Calculated properties

compound & space group & method & result \\
\hline
AcRhBr & R-3m & r2SCAN+rVV10 & average volume per atom 30.3 A^3/atom \\
hexagonal Rb2TcH9 & P-62m, No. 189 & r2SCAN & Rb 4p orbital occupancy per atom 6.0; Rb 4p-band center vs. VBM (occupied states) -8.83 eV; Tc 4d orbital occupancy per atom 6.2; Tc 4d-band center vs. VBM (occupied states) -1.23 eV; H 1s orbital occupancy per atom 1.2; H 1s-band center vs. VBM (occupied states) -1.15 eV \\
tetragonal Sr2AgAu3As4 & P-4m2, No. 115 & r2SCAN & spectral reflectance R(λ) at 450 nm 38 %; spectral reflectance R(λ) at 550 nm 39 %; spectral reflectance R(λ) at 633 nm 42 %; spectral reflectance R(λ) at 650 nm 44 % \\
tetragonal BaCu2O2 & I4_1/amd, No. 141 & HSE06 & calculated smallest valence-to-conduction band separation at the same k-point 2.58 eV; calculated band-gap energy (incl. SOC) 2.55 eV \\
cubic Cs2NaHgF6 & Fm-3m, No. 225 & r2SCAN & formation energy from the elements -2.36 eV atom⁻¹ \\
tetragonal TiIrPdZn & I-4m2, No. 119 & r2SCAN & mean Bader atomic volume of titanium 9.0 Å3; mean Bader atomic volume of iridium 20.4 Å3; mean Bader atomic volume of palladium 16.7 Å3; mean Bader atomic volume of zinc 11.2 Å3 \\
cubic CaCu3Ge4O12 & Im-3, No. 204 & r2SCAN & shortest Ge–O distance 1.90 Å; shortest Cu–O distance 1.96 Å; shortest Ca–O distance 2.55 Å \\
Y2CuFeO6 & P21/c & r2SCAN+U & B/G 2.17; speed of longitudinal sound waves 7.19 km s⁻¹; transverse elastic wave velocity vt 3.84 km s⁻¹; average elastic wave velocity vm 4.29 km s⁻¹; θD 574 K; minimal lattice thermal conductivity (k_min) 1.7 W/m·K \\